Calculations on a (110) film of Ca4Al2N (about 8 Å thick (on the ordered crystal's own axes), with Sr for the outermost Ca) with DFT-HSE06 yield a computed band gap of 0.00 eV.

Calculations on monoclinic Rh3Sn4(100) (C2/m, monoclinic) (6.3 Å film) with r2SCAN+rVV10 yield a computed band gap of 0.00 eV.

With DFT-HSE06, we obtain for monoclinic Na2HgF4 (C2/m, monoclinic) a computed band gap of 4.22 eV.

Calculations on CoNi2Se4 (C2/m) with DFT-r2SCAN yield a computed band gap of 0.00 eV.

With DFT-HSE06, we obtain for monoclinic ZrTiSb2(001) (P2_1, monoclinic) (11.0 Å film) a computed band gap of 0.00 eV.

Calculations on orthorhombic Ba3Sr5S8 (Amm2, orthorhombic) with DFT-PBEsol yield a computed band gap of 1.74 eV.

Calculations on tetragonal Ag4Cu (I4/m, tetragonal) with DFT-HSE06 yield a computed band gap of 0.00 eV.

With HSEsol+SOC, we obtain for orthorhombic NbAu (Cmme, orthorhombic) a computed band gap of 0.00 eV.